* Ag<sub>2</sub>CdGeTe<sub>4</sub> (#82), temperature: 300, bands: hse06, carriers: electrons, doping: 19: phonons at Γ and the response to a field (r2SCAN+rVV10) static dielectric constant ε<sub>s</sub> (AMSET input) 13.9, effective energy of the polar optical phonons 16 meV
* BaSrBiI (R3m), temperature: 900, bands: hse06, carriers: electrons, doping: 19: phonons at Γ and the response to a field (r2SCAN+rVV10) static dielectric constant ε<sub>s</sub> (AMSET input) 11.9, effective energy of the polar optical phonons 15 meV
* ordered SnTe<sub>0.5</sub>S<sub>0.5</sub> (#31), temperature: 900, bands: hse06, carriers: holes, doping: 19: phonons at Γ and the response to a field (r2SCAN) static dielectric constant ε<sub>s</sub> (AMSET input) 25.8, effective energy of the polar optical phonons 22 meV
* Au3Ge5P6 (I-43m), temperature: 900, bands: hse06, carriers: electrons, doping: 19: phonons at Γ and the response to a field (r2SCAN+rVV10) static dielectric constant ε<sub>s</sub> (AMSET input) 23.3, effective energy of the polar optical phonons 11 meV
* stannite Cu<sub>2</sub>HgGeS<sub>4</sub>: phonons at Γ and the response to a field (r2SCAN) static dielectric constant ε<sub>s</sub> (AMSET input) 15.3, effective energy of the polar optical phonons 20 meV
* scheelite-type PbWO4 (I41/a), temperature: 900, bands: hse06, carriers: electrons, doping: 19: phonons at Γ and the response to a field (r2SCAN) static dielectric constant ε<sub>s</sub> (AMSET input) 23.9, effective energy of the polar optical phonons 30 meV
* Te<sub>3</sub>S (#152), temperature: 300, carriers: electrons, doping: 19: phonons at Γ and the response to a field (r2SCAN+rVV10) static dielectric constant ε<sub>s</sub> (AMSET input) 23.7, effective energy of the polar optical phonons 13 meV
* tetragonal TaCuAg2Te4 (P-42m, no. 111), temperature: 600, bands: hse06, carriers: holes, doping: 19: phonons at Γ and the response to a field (r2SCAN) static dielectric constant ε<sub>s</sub> (AMSET input) 7.5, effective energy of the polar optical phonons 13 meV
* MgZnAsI (R-3m), temperature: 900, bands: hse06, carriers: electrons, doping: 19: phonons at Γ and the response to a field (r2SCAN) static dielectric constant ε<sub>s</sub> (AMSET input) 14.7, effective energy of the polar optical phonons 30 meV
* CuAgP<sub>4</sub> (#2), temperature: 600, bands: hse06, carriers: holes, doping: 19: phonons at Γ and the response to a field (r2SCAN) static dielectric constant ε<sub>s</sub> (AMSET input) 14.4, effective energy of the polar optical phonons 15 meV
* ordered Cd<sub>0.5</sub>Zn<sub>0.5</sub>As<sub>2</sub> (#76), temperature: 900, bands: hse06, carriers: holes, doping: 19: phonons at Γ and the response to a field (r2SCAN+rVV10) static dielectric constant ε<sub>s</sub> (AMSET input) 12.2, effective energy of the polar optical phonons 20 meV
* Hf<sub>4</sub>Zr<sub>6</sub>Co<sub>9</sub>AuSn<sub>2</sub>Bi<sub>8</sub> (#81), temperature: 900, bands: hse06, carriers: electrons, doping: 19: phonons at Γ and the response to a field (r2SCAN) static dielectric constant ε<sub>s</sub> (AMSET input) 27.9, effective energy of the polar optical phonons 31 meV